DFT results

* C dangling bond (backed by three Si, a C adatom over a second-layer C) with added F near the interface of nitrided SiO2 on the polar faces of 4H-SiC, 0.4 Å deep in nitrided amorphous SiO2, counted from interface 1 (Si face (0001) of 4H-SiC): HSE06 hybrid DFT (remark: one site in one model) total spin magnetisation in charge state 0 0.00 μB, distance from the F atom to its nearest bonded neighbor, C, in the 0 charge state 1.345 Å, atomic charge of F in the intrinsic atomic orbital basis, charge state 0 -0.26 e
* S on Si's site near the interface of pseudomorphic Si0.75Ge0.25 on Si(001), 2.1 Å on the Si side of interface 1, site bonded to 4 Si atoms: HSE06 hybrid DFT (remark: one site in one model) total spin magnetisation in charge state 0 0.00 μB, distance from the S atom to its nearest bonded neighbor, Si, in the 0 charge state 2.350 Å, atomic charge of S in the intrinsic atomic orbital basis, charge state 0 -0.18 e
* H_i near the a-Al2O3/a-Si3N4 interface, depth of 3.8 Å in amorphous Si3N4 from interface 2, 1 N neighbor(s) in charge state +1, 1 Si neighbor(s) in charge state -1: HSE06 hybrid DFT (remark: one site in one model) total spin magnetisation in charge state +1 0.00 μB, distance from the H atom to its nearest bonded neighbor, N, in the +1 charge state 1.016 Å, atomic charge of H in the intrinsic atomic orbital basis, charge state +1 0.33 e
* an extra Mo atom in amorphous SiOₓ with x = 1.75, charge +1, mean over cells: r2SCAN meta-GGA (remark: the glass is a bond-switching model) initial-state total magnetic moment for migration 5 μB, nearest-neighbor distance of Mo in the initial state of migration 2.21 Å, elastic strain energy of the glass network at the start of migration 0.45 eV